DFT-r2SCAN predicts that K4CuSe3 (I4/m) (no spin) has a heat of formation of -1.03 eV atom⁻¹.

DFT-PBE predicts that GaLi2Y (Pmma, No. 51) has a heat of formation of -0.27 eV atom⁻¹.

DFT-r2SCAN gives K2Mo3S13 (Cm, No. 8) a heat of formation of -0.70 eV atom⁻¹.

PBE+U predicts that BaKMo2O6 (F-43m, No. 216) has a heat of formation of -2.32 eV atom⁻¹.

r2SCAN+U predicts that Ba3CoO4 (C2/c, No. 15) has a heat of formation of -2.47 eV atom⁻¹.

DFT-r2SCAN gives MnFe3 (P4/mmm) a heat of formation of 0.08 eV atom⁻¹.

optB86b-vdW gives Ba2Cl2Hf2O5 (I4/mmm, No. 139) a heat of formation of -3.29 eV atom⁻¹.

DFT-r2SCAN gives Ga4Mn4ScZn4 (I4/mmm, No. 139) a heat of formation of -0.20 eV atom⁻¹.

DFT-r2SCAN gives thallium niobate (I41md, No. 109) a heat of formation of -2.32 eV atom⁻¹.

r2SCAN+U predicts that Zn3MnO4 (Pmn21) has a heat of formation of -1.76 eV atom⁻¹.

DFT-PBE predicts that LiRhF6 (R-3) has a heat of formation of -1.84 eV atom⁻¹.

r2SCAN+rVV10 predicts that C6CoCs2CuN6 (Fm-3m, No. 225) has a heat of formation of -0.06 eV atom⁻¹.

DFT-r2SCAN gives Ba2O11Pa2Pb2 (Cmmm, No. 65) a heat of formation of -2.68 eV atom⁻¹.

DFT-r2SCAN gives CoGeSe3 (P42/mcm, No. 132) a heat of formation of -0.30 eV atom⁻¹.

DFT-r2SCAN predicts that Cu7O4 (R-3m) has a heat of formation of -0.47 eV atom⁻¹.

r2SCAN+D4 gives triniobium octabromide (P3m1, No. 156) a heat of formation of -1.12 eV atom⁻¹.